Relaxed structures from a DFT study of the aqueous oxidation of the Si-Si bond of SiHF2-SiH3 (a cluster model of silicon) by peracetic acid with HF; 3 further explicit waters, its parts already together, multistep oxidation

They can include metastable forms and fragments. Learned potentials proposed many of the starting structures.

The reactants' complex (2 C, 3 F, 15 H, 6 O and 2 Si atoms, singlet), relaxed in B3LYP-D4 in a continuum of water:
28
pbc="F F F"
F 4.3 0.838 -0.97
Si 2.69 0.689 -0.734
F 2.58 1.056 0.854
Si 2.141 -1.556 -1.141
O 0.118 0.542 -0.207
O -0.676 0.679 -1.383
C -1.605 -0.299 -1.499
C -2.317 -0.194 -2.81
O -1.792 -1.146 -0.65
F -2.433 0.83 2.804
O -0.788 2.396 1.331
O -1.263 -1.107 2.072
O 1.271 -0.622 2.845
H 2.115 1.791 -1.522
H 1.057 -1.621 -2.149
H 3.334 -2.271 -1.659
H 1.698 -2.185 0.126
H -0.237 1.298 0.388
H -3.384 -0.399 -2.654
H -1.906 -0.972 -3.474
H -2.172 0.788 -3.278
H -1.927 -0.047 2.489
H -1.268 3.084 0.845
H -1.462 1.952 1.896
H -0.306 -0.962 2.309
H -1.308 -1.103 1.088
H 1.729 -0.033 2.22
H 1.813 -1.427 2.863

The products' complex (2 C, 3 F, 15 H, 6 O and 2 Si atoms, singlet), relaxed in B3LYP-D4 in a continuum of water:
28
pbc="F F F"
F 2.305 -0.166 0.51
Si 2.079 1.465 -0.025
F 1.893 3.067 -0.604
Si -0.704 2.587 0.447
O 0.479 1.409 0.477
O -0.314 -0.643 2.003
C -1.452 -1.219 1.669
C -2.028 -2.089 2.744
O -1.986 -1.053 0.571
F 2.325 0.951 -1.579
O 1.438 -2.286 -0.884
O -0.717 -1.227 -1.704
O -0.07 0.872 -3.021
H 3.202 1.884 0.83
H -1.883 1.979 1.101
H -1.049 2.965 -0.94
H -0.279 3.779 1.214
H 0.008 0.011 1.317
H -2.187 -1.49 3.654
H -1.303 -2.88 2.993
H -2.973 -2.536 2.413
H -1.203 -1.006 -0.852
H 2.068 -2.503 -1.589
H 1.853 -1.555 -0.371
H -0.042 0.701 -3.976
H 0.175 -1.676 -1.421
H -0.492 -0.369 -2.223
H 0.856 1.029 -2.755

The products' complex (2 C, 3 F, 15 H, 6 O and 2 Si atoms, singlet), relaxed in B3LYP-D4 in a continuum of water:
28
pbc="F F F"
F -1.396 0.717 -1.757
Si -2.63 1.089 -0.801
F -3.38 2.261 -1.613
Si -1.719 2.091 2.125
O -2.116 1.708 0.57
O -1.42 -1.379 0.436
C -0.528 -1.932 -0.197
C -0.646 -3.298 -0.807
O 0.641 -1.347 -0.429
F 3.835 0.122 0.841
O 1.142 0.938 0.638
O 0.574 2.938 -1.16
O 3.284 -2.071 -0.073
H -3.554 -0.032 -0.703
H -2.934 2.62 2.787
H -0.668 3.13 2.102
H -1.248 0.882 2.832
H 0.728 -0.419 0.001
H -0.652 -3.193 -1.904
H 0.23 -3.909 -0.54
H -1.57 -3.788 -0.479
H 3.637 -0.801 0.483
H 0.996 1.677 -0.002
H 2.11 0.852 0.737
H 0.236 2.491 -1.952
H 1.337 3.449 -1.474
H 3.395 -2.781 0.58
H 2.315 -2.015 -0.243

An intermediate (2 C, 3 F, 15 H, 6 O and 2 Si atoms, singlet), relaxed in B3LYP-D4 in a continuum of water:
28
pbc="F F F"
F 3.8 0.849 -0.846
Si 2.107 0.697 -0.661
F 2.246 0.908 0.988
Si 2.132 -1.505 -1.484
O 0.247 0.603 -0.199
O -0.468 0.519 -1.435
C -1.498 -0.333 -1.395
C -2.185 -0.421 -2.721
O -1.826 -0.959 -0.399
F -1.888 1.38 2.937
O -0.864 2.559 1.169
O -1.192 -0.944 2.123
O 1.293 -1.158 2.577
H 1.825 1.905 -1.466
H 2.674 -1.535 -2.871
H 3.048 -2.319 -0.638
H 0.807 -2.179 -1.498
H -0.433 1.847 0.602
H -3.261 -0.247 -2.571
H -2.055 -1.447 -3.1
H -1.778 0.295 -3.443
H -1.497 -0.059 2.494
H -1.519 3.002 0.605
H -1.443 1.959 2.127
H -0.174 -1.031 2.315
H -1.33 -0.909 1.121
H 1.5 -1.081 3.522
H 1.732 -0.398 2.146
